Task: estimate the mBJ result for BaSr3Mg2Si4O14 (Cm).
Answer: conduction-band effective mass 0.55 mₑ

Q: What does DFT-PBEsol give for Ca2H3F (Pmc21)?
A: The conduction-band effective mass is 1.50 mₑ.

Task: estimate the DFT (LDA) result for AuGaSe2 (P42/m).
Answer: conduction-band effective mass 0.87 mₑ

Task: estimate the DFT-PBEsol result for TiRuO3 (P21/m) (remark: doubtful).
Answer: conduction-band effective mass 1.40 mₑ

Task: estimate the DFT-r2SCAN result for Sr3Ca3HfO8 (C2/m).
Answer: conduction-band effective mass 0.68 mₑ

Q: What does DFT (LDA) give for WMoS2Te2 (Pm) (remark: doubtful)?
A: The conduction-band effective mass is 0.46 mₑ.

Q: What does DFT-r2SCAN give for Cs2BaSrTe2F2 (P4mm)?
A: The conduction-band effective mass is 0.86 mₑ.

Q: What does SOGGA give for Mg2HgZn2Te5 (Imm2)?
A: The conduction-band effective mass is 0.09 mₑ.